First-principles data

r2SCAN+rVV10 with HSE06 band edges run on silicon(IV) selenide in I4/mcm, #140, boron substituting for silicon (B_{Si}) finished: zero-phonon line for electron capture in charge state 0 = 1.56 eV, reorganization energy for electron capture by the q = 0 defect = 0.13 eV, luminescence peak if a centre of charge 0 captures an electron radiatively = 1.42 eV, free-to-bound emission linewidth at 300 K (electron capture in charge state 0) = 0.20 eV
CCSD(T) embedded in RPA+ run on boron nitride, calcium interstitial migration, hexagonal, q = +2 (remark: this method missed its lab check) finished: migration barrier in the (0 0 1) plane = 0.42 eV
r²SCAN run on Sc4SeS2 in R-3m, #166, dilute oxygen substituting for sulfur (O_{S}) (remark: with a chemical potential of -4.25 eV for the replaced atom) finished: solution energy referenced to the solute's elemental chemical potential = -5.40 eV
HSE06 run on CsNO2 in P3121, Ba on Cs's site (remark: further charges may be stable) finished: (0/+1) level relative to the valence band maximum = 3.47 eV, (0/+1) level's depth below the conduction band minimum = 0.83 eV
r2SCAN+rVV10 run on Ga2SiTe(001) in I-42d, #122, terminated by half a layer of Ga, with SiTe beneath, from the bulk band edges finished: ionization potential = 4.74 eV
r²SCAN run on TbCo3B2(0001) in P6/mmm, #191, terminated by 3 Co, with TbB2 beneath finished: WF = 4.59 eV
HSE06 run on La2HfO5(210) in Pnma, #62, terminated by 3 O, with 2 O beneath, from the bulk band edges finished: ionization potential = 6.83 eV
r2SCAN+rVV10 run on Bi2OSe2(102) in P4/nmm, #129, Bi-terminated, with Bi and O beneath, from the bulk band edges finished: EA = 3.42 eV